inward transport of atomic oxygen at the RuAl (100) facet terminated by aluminum, 9.8 oxygen adatoms per square nanometer (7 per cell), all left on the surface but the most weakly bound, which moves from its best surface site to its best buried site no deeper than 2.15 Å
functional: r²SCAN+rVV10 + harmonic transition-state theory on rescaled rev-vdW-DF2 geometries and vibrations
remark: not checked against measurements; the layer reconstructs the surface, and other reconstructions may be lower; a whole plane shifted sideways, so it may depend on the slab's size; rough, as the saddle is mainly a motion of other atoms; the saddle leads to a state with another adatom moved
decimal logarithm of the rate constant k in reciprocal seconds at 200 °C: 0.4
decimal logarithm of the rate constant k in reciprocal seconds at 300 °C: 2.6
decimal logarithm of the rate constant k in reciprocal seconds at 400 °C: 4.1

quartz (SiO2) (P3221), (Ga_Si–Mg_Si) defect complex, charge 0, spin 1/2, about C1 symmetry, nucleus: Si with 4 O at 1.56 to 1.64 Å, 3.96 Å from the atom with the most spin
functional: HSE06 hybrid DFT
site spin magnetisation (Voronoi-cell integration): 0.000 electrons